Calculated properties

crystal	symmetry	system	functional	remark	substitutional energy [eV]
MgCd5Te6	P-4m2	Sb substituting for Te (site 1 of 3), 1 in 12	GGA-PBEsol	-	1.55
Ga2CuPtY	P4/nmm	Au(Pt), 1 in 6	r2SCAN+SOC	doubtful: it includes the strain energy of another functional's geometry	0.81
chalcopyrite silver indium telluride	-	Sb(In), 1 in 10	vdW-DF	doubtful: it includes the strain energy of another functional's geometry	1.26
Ga3CuAu4La2	P-4m2	Cd(Au) (site 2 of 3), 1 in 16	SevenNet-l3i5 (machine-learned potential)	-	0.65